{"formula": "antifluorite magnesium germanide", "sg": "Fm-3m, No. 225", "case": "neutral Mg vacancy (V_Mg), 24-atom simulation cell, Mg-rich chemical potentials", "xc": "MACE-MPA-0+D3(BJ) (machine-learned potential)", "E_f [eV]": 1.60}
{"formula": "C14 ZrAl2", "sg": "P63/mmc", "case": "neutral C interstitial, 36-atom cell, Al-rich", "xc": "SCAN", "remark": "doubtful: it includes the strain energy of another functional's geometry", "E_f [eV]": 1.68}
{"formula": "GaAl2N3", "sg": "P-3m1, No. 164", "case": "neutral N self-interstitial (N_i), 24-atom supercell, referenced to the pure elements", "xc": "MS2", "remark": "doubtful: it includes the strain energy of another functional's geometry", "E_f [eV]": 5.67}
{"formula": "MoB2 (molybdenum diboride)", "sg": "P6_3/mmc, No. 194", "case": "neutral B vacancy (V_B) (site 2 of 3), 48-atom simulation cell, B-rich chemical potentials", "xc": "GGA-PBEsol", "E_f [eV]": 0.50}
{"formula": "fluorite-type Al2Cu", "sg": "Fm-3m", "case": "neutral Cu vacancy, 24-atom cell, Al-rich", "xc": "GGA-PBEsol", "E_f [eV]": 1.14}
{"formula": "In2NP", "sg": "R3m, No. 160", "case": "neutral H at an interstitial site (H_i), 28-atom supercell, referenced to the pure elements", "xc": "GGA-PBE", "E_f [eV]": -0.48}
{"formula": "MgCdPI", "sg": "P3m1, No. 156", "case": "neutral P vacancy (V_P), (0001) biaxial strain ε = -1% (indexed on the ordered crystal's axes), 36 atoms per cell, elemental reference states", "xc": "AM05", "remark": "doubtful: it includes the strain energy of another functional's geometry", "E_f [eV]": 1.63}
{"formula": "WMo3S6Se2", "sg": "P-6m2, No. 187", "case": "neutral S-on-Mo antisite defect (S_Mo) (site 2 of 2), 36-atom supercell, referenced to the pure elements", "xc": "PBE+D3(BJ)", "E_f [eV]": 5.66}
{"formula": "GaP", "sg": "R-3m", "case": "neutral Ga-on-P antisite, under +0.75% of biaxial strain in the (0001) plane, 28-atom cell, P-rich", "xc": "r²SCAN", "remark": "doubtful: it includes the strain energy of another functional's geometry", "E_f [eV]": 2.80}
{"formula": "GeSb2Te4", "sg": "R-3m", "case": "neutral Te vacancy (next to 3 Ge and 3 Te), 28-atom cell, from the pure elements", "xc": "r²SCAN", "E_f [eV]": 0.56}
{"formula": "Nb2WMoSe8", "sg": "Pmm2, No. 25", "case": "neutral He at an interstitial site (He_i), 24-atom supercell, referenced to the pure elements", "xc": "MACE-MPA-0 (machine-learned potential)", "remark": "doubtful: it includes the strain energy of another functional's geometry", "E_f [eV]": 0.66}
{"formula": "CoCuAl2", "sg": "P4/mmm, No. 123", "case": "neutral Al-on-Cu antisite defect (Al_Cu), 32-atom supercell, referenced to the pure elements", "xc": "DFT-LDA", "remark": "doubtful: it includes the strain energy of another functional's geometry", "E_f [eV]": 0.64}
{"formula": "SnPtSe4", "sg": "P-3m1, No. 164", "case": "neutral Sn-on-Se antisite defect (Sn_Se) (next to 3 Pt), 24-atom supercell, referenced to the pure elements", "xc": "DFT-LDA", "remark": "doubtful: it includes the strain energy of another functional's geometry", "E_f [eV]": 0.47}
{"formula": "ordered Sn0.5Si0.5O2", "sg": "Cmmm, No. 65", "case": "neutral O vacancy (V_O) (3-fold site), 24-atom supercell, referenced to the pure elements", "xc": "GGA-PBE", "E_f [eV]": 3.51}
{"formula": "Pb4SnS2Te3", "sg": "C2/m, No. 12", "case": "neutral S-on-Pb antisite defect (S_Pb) (next to 6 Te), 30-atom supercell, referenced to the pure elements", "xc": "SCAN", "remark": "doubtful: it includes the strain energy of another functional's geometry", "E_f [eV]": 1.80}
{"formula": "ordered Hf0.5Ti0.5O2", "sg": "Pmn2_1, No. 31", "case": "neutral Ti vacancy (V_Ti), 24-atom supercell, referenced to the pure elements", "xc": "GGA-PBE", "E_f [eV]": 15.26}